DFT results

- Ag2HgSiSeTe3 (Cm, monoclinic), (010) face, 13.1 Å thick film: DFT-PBEsol ionisation energy 5.39 eV
- InGa5Te3Se3 (Cm, monoclinic), 2D sheet, 1L: rVV10 (remark: doubtful) ionisation energy 5.35 eV
- HgZn2Te3 (Imm2), (010) surface, 6.6 Å film: HISS+SOC ionisation energy 5.59 eV
- SrPtPoO6 (P312, trigonal), (11-20) face, 10.8 Å thick film: r2SCAN+D3(BJ) ionisation energy 6.05 eV
- Na3H2I, (100) film, about 9 Å thick (on the ordered crystal's own axes): MS1 ionisation energy 5.02 eV
- Rb2KAt3 (P-3m1, trigonal), (11-20) face, 10.4 Å thick film: BEEF-vdW ionisation energy 5.31 eV
- GeTe, Se atom occupying a Te lattice site in a sheet, 25% Se doping: DFT (LDA) (remark: doubtful) ionisation energy 5.40 eV
- LaOH (F-43m), (110) surface, 9.9 Å film: DFT (r2SCAN) ionisation energy 4.48 eV
- Rb2SrSn2Se4 (C2/m), (100) surface, 7.9 Å film: DFT (LDA) ionisation energy 4.82 eV
- MgTl2Cl4 (C2/m, monoclinic), (010) face, 9.5 Å thick film: hybrid DFT (HSE06) ionisation energy 7.22 eV
- Sr2PtNiO6 (R-3, rhombohedral), (11-20) face, 8.3 Å thick film: HSEsol ionisation energy 6.54 eV
- TlI3 (Pnma, orthorhombic), (010) face, 6.2 Å thick film: DFT-PBEsol ionisation energy 6.06 eV
- ScAgP2Se6, Te atom occupying a Se lattice site in a sheet, 1 out of 18: DFT (LDA) ionisation energy 5.79 eV
- Tl2ZrBr6 (C2/m, monoclinic), (110) face, 11.9 Å thick film: optB88-vdW (remark: doubtful: the cells may differ in a second way, such as a distortion that only some of them made, so their differences needn't come from the stated change) ionisation energy 6.93 eV
- RbCaCl3 (I4/mcm, tetragonal), (100) face, 14.7 Å thick film: DFT (r2SCAN) ionisation energy 7.37 eV
- AuO (C2/c, monoclinic), (001) face, 5.1 Å thick film: DFT (r2SCAN) ionisation energy 6.32 eV
- PtTe, slab model of the (101) surface, ~14 Å thick, outermost Te replaced by S: BEEF-vdW ionisation energy 5.53 eV
- ScCuO2, slab model of the (11-20) surface, ~10 Å thick, outermost Sc replaced by Al: hybrid DFT (HSE06) ionisation energy 5.99 eV
- Cs2K2HgSb2 (R-3m, rhombohedral), (11-20) face, 9.1 Å thick film: DFT (LDA) ionisation energy 2.38 eV
- GaO (Immm, orthorhombic), (100) face, 9.8 Å thick film: DFT (LDA) ionisation energy 5.08 eV
- SnSe3 (P21/m, monoclinic), (100) face, 11.2 Å thick film: DFT (LDA) ionisation energy 4.97 eV
- KTlCu2Cl4 (I222, orthorhombic), (100) face, 11.0 Å thick film: WC ionisation energy 6.01 eV
- CsCNSe (Pnma, orthorhombic), (100) face, 4.0 Å thick film: DFT (r2SCAN) ionisation energy 5.88 eV
- Ba2SH2 (P-3m1, trigonal), (11-20) face, 8.9 Å thick film: DFT (LDA) ionisation energy 4.00 eV
- Al4NP3 (R3m, rhombohedral), (11-20) face, 9.2 Å thick film: DFT (LDA) ionisation energy 5.67 eV
- MgSc2SnO6, slab model of the (10-10) surface, ~9 Å thick, indexed on the ordered crystal's axes, outermost Sc replaced by Ga: DFT-PBEsol ionisation energy 6.17 eV
- In3GaTe3Se, 2D sheet: PBEsol+D3(BJ) (remark: doubtful) ionisation energy 5.23 eV
- HfTiPt2Se8, Nb atom occupying a Pt lattice site (site 1 of 2) in a sheet, 1 out of 4: DFT-PBEsol ionisation energy 5.02 eV
- KNa2P (Fm-3m), (110) surface, 10.1 Å film: hybrid DFT (HSE06) ionisation energy 2.79 eV
- Sr3As2 (Immm, orthorhombic), (010) face, 11.9 Å thick film: sX-LDA ionisation energy 3.34 eV
- Hf2ZrCoCu2Al3 (Amm2, orthorhombic), (110) face, 3.7 Å thick film: hybrid DFT (HSE06) ionisation energy 3.97 eV
- PbAt2 (R-3m), sheet, 3 layers: TASK ionisation energy 6.04 eV